compound & space group & functional & result \\
\hline
GaMg$_{2}$AgSe$_{4}$ & I$\bar{4}$2m & r2SCAN+rVV10 & electrons per atom (filled shells, Ag 4d) 9.9; band centre from the valence band top (filled shells, Ag 4d) -2.64 eV; electrons per atom (filled shells, Ga 4s) 1.0; band centre from the valence band top (filled shells, Ga 4s) -7.28 eV; electrons per atom (filled shells, Ga 4p) 1.7; electrons per atom (filled shells, Se 4p) 5.0 \\
Ba2CuO2F2 & I4/mmm & r2SCAN+U & electrons per atom (filled shells, F 2p) 5.8; band centre from the valence band top (filled shells, F 2p) -3.57 eV \\
Ga$_{4}$Mg$_{7}$Sr$_{3}$ & C2/m & DFT (r2SCAN) & electrons per atom (filled shells, Ga 4s) 1.7; band centre from the Fermi level (filled shells, Ga 4s) -6.01 eV; electrons per atom (filled shells, Ga 4p) 3.7; band centre from the Fermi level (filled shells, Ga 4p) -1.59 eV \\
MnPS4 & P-1 & r2SCAN+rVV10 & electrons per atom (filled shells, Mn 3d) 5.3; band centre from the valence band top (filled shells, Mn 3d) -3.03 eV; electrons per atom (filled shells, P 3p) 2.8; electrons per atom (filled shells, S 3p) 4.5; band centre from the valence band top (filled shells, S 3p) -2.99 eV \\
In$_{6}$BaGe$_{2}$ & P4/mmm & DFT (r2SCAN) & electrons per atom (filled shells, Ba 5p) 6.0; band centre from the Fermi level (filled shells, Ba 5p) -13.87 eV; electrons per atom (filled shells, In 5s) 1.3; band centre from the Fermi level (filled shells, In 5s) -4.53 eV; electrons per atom (filled shells, In 5p) 1.7; band centre from the Fermi level (filled shells, In 5p) -3.57 eV \\
AcCu2GeSi & I4mm & DFT (r2SCAN) & electrons per atom (filled shells, Ac 6d) 2.4; band centre from the Fermi level (filled shells, Ac 6d) -3.18 eV; electrons per atom (filled shells, Ac 5f) 0.5; band centre from the Fermi level (filled shells, Ac 5f) -3.51 eV; electrons per atom (filled shells, Cu 3d) 9.7; band centre from the Fermi level (filled shells, Cu 3d) -3.36 eV \\
Y2VRu5Si2 & P4/mbm & DFT (r2SCAN) & electrons per atom (filled shells, Y 4d) 2.1; band centre from the Fermi level (filled shells, Y 4d) -2.46 eV; electrons per atom (filled shells, V 3d) 3.7; band centre from the Fermi level (filled shells, V 3d) -2.07 eV; electrons per atom (filled shells, Ru 4d) 7.5; band centre from the Fermi level (filled shells, Ru 4d) -2.36 eV \\
Ir$_{2}$CoMo & Amm2 & DFT (r2SCAN) & electrons per atom (filled shells, Mo 4d) 5.2; band centre from the Fermi level (filled shells, Mo 4d) -3.56 eV; electrons per atom (filled shells, Co 3d) 7.7; band centre from the Fermi level (filled shells, Co 3d) -2.54 eV; electrons per atom (filled shells, Ir 5d) 7.9; band centre from the Fermi level (filled shells, Ir 5d) -3.96 eV \\
AcCmN$_{2}$ & R$\bar{3}$m & DFT (r2SCAN) & electrons per atom (filled shells, Ac 6d) 1.4; band centre from the Fermi level (filled shells, Ac 6d) -2.12 eV; electrons per atom (filled shells, Ac 5f) 0.4; band centre from the Fermi level (filled shells, Ac 5f) -2.36 eV; electrons per atom (filled shells, Cm 6d) 1.4; band centre from the Fermi level (filled shells, Cm 6d) -2.11 eV \\
LiTlPbF6 & P312 & DFT (r2SCAN) & electrons per atom (filled shells, Pb 6p) 0.6; band centre from the valence band top (filled shells, Pb 6p) -3.23 eV; electrons per atom (filled shells, F 2p) 5.6; band centre from the valence band top (filled shells, F 2p) -2.62 eV \\
Cs$_2$Rb$_3$KCl$_6$ & C2/m, monoclinic & r2SCAN+rVV10 & electrons per atom (filled shells, Cl 3p) 5.8; band centre from the valence band top (filled shells, Cl 3p) -0.32 eV \\
Pu$_{3}$CuK$_{2}$O$_{12}$ & P$\bar{1}$ & r2SCAN+U & electrons per atom (filled shells, Pu 5f) 4.8; band centre from the valence band top (filled shells, Pu 5f) -2.32 eV; electrons per atom (filled shells, O 2p) 4.5; band centre from the valence band top (filled shells, O 2p) -2.87 eV \\
EuH$_{2}$F$_{4}$ & Fddd & DFT (r2SCAN) & electrons per atom (filled shells, Eu 5d) 0.5; band centre from the valence band top (filled shells, Eu 5d) -8.42 eV; electrons per atom (filled shells, Eu 4f) 7.0; band centre from the valence band top (filled shells, Eu 4f) -0.06 eV; electrons per atom (filled shells, H 1s) 0.1; band centre from the valence band top (filled shells, H 1s) -11.94 eV \\
Sn$_{3}$InAg$_{4}$La$_{2}$ & P$\bar{4}$m2 & DFT (r2SCAN) & electrons per atom (filled shells, La 5d) 2.1; band centre from the Fermi level (filled shells, La 5d) -2.02 eV; electrons per atom (filled shells, La 4f) 0.1; band centre from the Fermi level (filled shells, La 4f) -1.37 eV; electrons per atom (filled shells, Ag 4d) 9.7; band centre from the Fermi level (filled shells, Ag 4d) -5.25 eV \\
La$_{5}$SrTe$_{8}$ & I$\bar{4}$ & r2SCAN+rVV10 & electrons per atom (filled shells, La 5d) 2.0; electrons per atom (filled shells, La 4f) 0.2; band centre from the Fermi level (filled shells, La 4f) -2.69 eV; electrons per atom (filled shells, Te 5s) 1.7; band centre from the Fermi level (filled shells, Te 5s) -12.13 eV; electrons per atom (filled shells, Te 5p) 4.6 \\
Ru$_{2}$VTi & P4/mmm & DFT (r2SCAN) & electrons per atom (filled shells, Ti 3d) 2.8; band centre from the Fermi level (filled shells, Ti 3d) -3.10 eV; electrons per atom (filled shells, V 3d) 3.7; band centre from the Fermi level (filled shells, V 3d) -2.71 eV; electrons per atom (filled shells, Ru 4d) 7.3; band centre from the Fermi level (filled shells, Ru 4d) -3.45 eV \\
AuAg$_{5}$Pd$_{6}$ & C2/m & DFT (r2SCAN) & electrons per atom (filled shells, Pd 4d) 9.4; band centre from the Fermi level (filled shells, Pd 4d) -2.12 eV; electrons per atom (filled shells, Ag 4d) 9.9; band centre from the Fermi level (filled shells, Ag 4d) -4.38 eV; electrons per atom (filled shells, Au 5d) 9.8; band centre from the Fermi level (filled shells, Au 5d) -4.10 eV \\
C6H6N2S & P21/c & r2SCAN+rVV10 & electrons per atom (filled shells, C 2p) 2.7; band centre from the valence band top (filled shells, C 2p) -5.38 eV; electrons per atom (filled shells, H 1s) 0.6; band centre from the valence band top (filled shells, H 1s) -6.66 eV; electrons per atom (filled shells, N 2p) 3.8; band centre from the valence band top (filled shells, N 2p) -5.07 eV \\
Ca4VF10 & C2/m & r2SCAN+U & electrons per atom (filled shells, V 3d) 3.3; band centre from the valence band top (filled shells, V 3d) -1.10 eV; electrons per atom (filled shells, F 2p) 5.8; band centre from the valence band top (filled shells, F 2p) -6.42 eV \\
C11H16Cl4 & P21 & r2SCAN+rVV10 & electrons per atom (filled shells, C 2p) 3.1; electrons per atom (filled shells, H 1s) 0.7; band centre from the valence band top (filled shells, H 1s) -4.52 eV; electrons per atom (filled shells, Cl 3p) 5.1; band centre from the valence band top (filled shells, Cl 3p) -2.85 eV \\
BaCo2GeP & I4mm & DFT (r2SCAN) & electrons per atom (filled shells, Ba 5p) 6.0; band centre from the Fermi level (filled shells, Ba 5p) -14.12 eV; electrons per atom (filled shells, Co 3d) 8.0; band centre from the Fermi level (filled shells, Co 3d) -2.18 eV; electrons per atom (filled shells, Ge 4s) 1.6; band centre from the Fermi level (filled shells, Ge 4s) -9.02 eV \\
In3Sn & Fm-3m & DFT (r2SCAN) & electrons per atom (filled shells, In 5s) 1.4; band centre from the Fermi level (filled shells, In 5s) -4.43 eV; electrons per atom (filled shells, In 5p) 1.6; band centre from the Fermi level (filled shells, In 5p) -3.79 eV; electrons per atom (filled shells, Sn 5s) 1.6; band centre from the Fermi level (filled shells, Sn 5s) -6.45 eV \\
C$_{15}$H$_{19}$CoO & P$\bar{1}$ & r2SCAN+rVV10 & electrons per atom (filled shells, Co 3d) 7.7; band centre from the valence band top (filled shells, Co 3d) -0.71 eV; electrons per atom (filled shells, H 1s) 0.7; band centre from the valence band top (filled shells, H 1s) -5.74 eV; electrons per atom (filled shells, C 2p) 2.9; band centre from the valence band top (filled shells, C 2p) -5.22 eV \\
PbMg$_{3}$C$_{4}$O$_{12}$ & R32 & DFT (r2SCAN) & electrons per atom (filled shells, Pb 6s) 1.9; band centre from the valence band top (filled shells, Pb 6s) -5.00 eV; electrons per atom (filled shells, Pb 6p) 0.8; band centre from the valence band top (filled shells, Pb 6p) -4.37 eV; electrons per atom (filled shells, C 2p) 1.4; band centre from the valence band top (filled shells, C 2p) -6.47 eV \\